## (11-20) slab in vacuum with 16 cation layers cleaved from bulk wurtzite GaN (space group P6_3mc), bare surfaces
r2SCAN+rVV10 results
remark: not checked against measurements
polar displacement at the film centre normalised to bulk, projected on the bulk polarisation direction: 100 %
magnitude of the in-plane cation–anion polar displacement at the film center: 0.640 Å
absolute value of the out-of-plane polar displacement u_OOP (cations relative to anions, slab centre): 0.000 Å

## a free-standing (011) film of 8 cation layers cut from polar orthorhombic (Pca21) Hf0.5Zr0.5O2, polar axis c, Hf and Zr in alternate planes, 1×2 cell, with 1 × (F⁻ added on the positive face and O replaced by F on the negative face) per 75 Å² cell
r2SCAN+rVV10 results
remark: not checked against measurements
polar displacement at the film centre normalised to bulk, projected on the bulk polarisation direction: 58 %
magnitude of the in-plane cation–anion polar displacement at the film center: 0.107 Å
relative cation–anion displacement at the centre of the film (positive for cations shifted towards the positive surface): 0.134 Å